Calculated properties

[LDA] TaW2Mo2N5 (P3m1), neutral W vacancy (site 1 of 2), 40-atom cell: N(E) within ~0.4 eV of EF = 0.400 states/eV per atom
[PBEsol] cubic Co5O8 (F-43m) (remark: doubtful): N(E) within ~0.4 eV of EF = 0.664 states/eV per atom, spin polarization near the Fermi level = -53.46 %
[PBE] brunogeierite (GeFe2O4), Ge-site Ga (Ga_Ge), 1 in 4: N(E) within ~0.4 eV of EF = 0.465 states/eV per atom, spin polarization near the Fermi level = -98.95 %, total spin moment ms of the cell = 33 μB, largest local spin magnetic moment μ_spin = 3.460 μB
[LDA] monoclinic ordered Sn0.5Ge0.3Si0.2 (Cm): N(E) within ~0.4 eV of EF = 0.095 states/eV per atom
[PBEsol] rhombohedral TiAlO3 (R3c): N(E) within ~0.4 eV of EF = 0.489 states/eV per atom, spin polarization near the Fermi level = 94.24 %, largest local spin magnetic moment μ_spin = 0.681 μB
[PBEsol] tetragonal Ta3Al5 (P4/mmm), Al-site Si (Si_Al) (next to 8 Al and 4 Ta), 10% Si: N(E) within ~0.4 eV of EF = 0.464 states/eV per atom
[r2SCAN] monoclinic ordered Zr0.2Ti0.8N (C2/m), neutral Zr-on-Ti antisite defect (Zr_Ti) (site 1 of 2), 30-atom cell: N(E) within ~0.4 eV of EF = 0.399 states/eV per atom
[r2SCAN] monoclinic W2MoSi6 (C2/m), neutral Si-site vacancy (V_Si) (next to 5 Si and 5 W), 27-atom cell: N(E) within ~0.4 eV of EF = 0.333 states/eV per atom
[PBEsol] trigonal Si3GeSn2 (P3m1), neutral Si-on-Sn antisite defect (Si_Sn) (next to 3 Ge and 1 Si), 24-atom cell: N(E) within ~0.4 eV of EF = 0.076 states/eV per atom
[PBE] HfZrAs2 (P-6m2), Sb substituting for As (next to 3 Hf and 3 Zr), 6.25% Sb: N(E) within ~0.4 eV of EF = 0.362 states/eV per atom
[PBEsol] A15 V3Ir, neutral vanadium-site vacancy (v_V), 32-atom cell: N(E) within ~0.4 eV of EF = 0.861 states/eV per atom
[r2SCAN] δ′-NbN (P63/mmc): N(E) within ~0.4 eV of EF = 0.180 states/eV per atom
[PBE] cubic Ba2ZrNbO6 (Fm-3m): N(E) within ~0.4 eV of EF = 0.227 states/eV per atom
[LAK] hexagonal Ti4AlGeC2 (P-6m2), neutral Al-on-Ge antisite defect (Al_Ge), under -1.2% of biaxial strain in the (0001) plane (on the ordered crystal's own axes), 32-atom cell: N(E) within ~0.4 eV of EF = 0.351 states/eV per atom
[PBE] tetragonal TiVO4 (I-4m2) (remark: doubtful): N(E) within ~0.4 eV of EF = 0.449 states/eV per atom, spin polarization near the Fermi level = 91.52 %
[PBE] orthorhombic ordered Hf1.5Zr0.5N (Amm2): N(E) within ~0.4 eV of EF = 0.441 states/eV per atom
[PBEsol] tetragonal CaIn (I4/mmm): N(E) within ~0.4 eV of EF = 0.460 states/eV per atom
[r2SCAN] monoclinic VNbO4 (P21): N(E) within ~0.4 eV of EF = 0.242 states/eV per atom, spin polarization near the Fermi level = 89.26 %, largest local spin magnetic moment μ_spin = 1.413 μB
[revPBE] costibite (CoSbS): N(E) within ~0.4 eV of EF = 0.235 states/eV per atom
[vdW-DF-C09] monoclinic Ti3CN2 (C2/m), Ti-site Hf (Hf_Ti) (site 1 of 2), 1 in 15: N(E) within ~0.4 eV of EF = 0.337 states/eV per atom
[PBE] NiPSe3, 2D sheet (remark: not the ground state): N(E) within ~0.4 eV of EF = 0.412 states/eV per atom, spin polarization near the Fermi level = 0.94 %, largest local spin magnetic moment μ_spin = 1.080 μB
[PBEsol] orthorhombic PtNiSi2 (Pmn21), Si-site In (In_Si) (site 2 of 2), 25% In (remark: doubtful): N(E) within ~0.4 eV of EF = 0.369 states/eV per atom
[optB86b-vdW+U] Ti2BiAlO6 (R3): N(E) within ~0.4 eV of EF = 0.334 states/eV per atom, spin polarization near the Fermi level = 43.22 %, largest local spin magnetic moment μ_spin = 0.844 μB
[PBEsol] A15 Mo3Pt (Pm-3n), Pt-site Au (Au_Pt), 25% Au: N(E) within ~0.4 eV of EF = 0.888 states/eV per atom